Compound; Symmetry; System; Theory; Remark; Result
orthorhombic SrPtSi2 (110); Cmcm; -; r2SCAN+rVV10; -; γ_surf 1.14 J/m2
orthorhombic Er6CoTe2; Amm2; -; PBEsol; -; heat of formation -0.70 eV atom⁻¹
rhombohedral Ba3Yb4O9; R3; -; r2SCAN; -; "mass per unit volume 7.94 g/cm3; energy above the convex hull of competing phases 0 meV atom⁻¹; cohesive energy per atom 5.71 eV atom⁻¹; electronic density of states at the Fermi level N(E_F) 0.00 per eV per atom"
RhGa5; I4/mcm; -; r2SCAN; -; heat of formation -0.32 eV atom⁻¹
perovskite SrFeO3; -; -; r2SCAN+rVV10; -; average volume per atom 11.1 Å3/atom
cubic Hg8Se7S; F-43m; -; r2SCAN; -; compression modulus 49 GPa
trigonal Pt17WO36; P-3m1; -; optB86b-vdW; -; average volume per atom 11.8 Å3/atom
monoclinic TiSeCl; P21/m; -; HSE06+D3; -; heat of formation -1.56 eV atom⁻¹
Sb4As2Se3; P-3m1; elements: metals; r2SCAN+rVV10; -; lowest formation energy of an A_B + B_A antisite defect pair 0.11 eV
cubic Ru2FeSn (110); Fm-3m; -; r2SCAN; -; γ_surf 2.02 J/m2
monoclinic Ba3CuZn3 (20-1); C2/m; -; r2SCAN; on (20−1), next to Ba and Zn; "H2 dissociation barrier starting from the gas-phase molecule at the r2SCAN level 0.1 eV; E_FS(H2 dissociation, adjacent fragments, r²SCAN) -0.74 eV; DFT-r2SCAN transition-state energy for bond cleavage in H2 0.10 eV"
tetragonal CrAl3; I4/mmm; -; r2SCAN; -; "shear modulus of elasticity 90 GPa; modulus of elasticity 208 GPa"
monoclinic Cd2P2O7 (110); C2/m; -; G0W0@r2SCAN, with the vacuum from r2SCAN; -; "E_vac − E_CBM (G0W0, most stable face) 2.73 eV; ionisation energy of the most stable surface (G₀W₀) 8.73 eV"
LuPt8; I4/mmm; -; r2SCAN; -; net magnetic moment μ 0.00 μB per atom
tetragonal Eu2VO4 (114); I4/mmm; -; r2SCAN; -; E_vac − E_F 2.78 eV
orthorhombic SrPrInO4 (012); P212121; -; r2SCAN; -; γ_surf 1.18 J/m2